crystal & case & method & remark & E$_{TS}$ relative to neutral DB + NH$_{3}$(g) [eV] \\
\hline
Si dangling bond back-bonded to three O atoms near the interface of SiO$_{2}$ on Si$_{0.5}$Ge$_{0.5}$(001) strained to Si & 3.6 Å into the amorphous SiO2 from interface 2, total charge 0, reaction: Si• + NH3 → Si-NH2 + H & LC-ωPBE & one path at one site in one model; the bonds that change differ from those named; an end point may not be fully relaxed; more than one step, with one saddle converged; not checked against measurements & 0.30 \\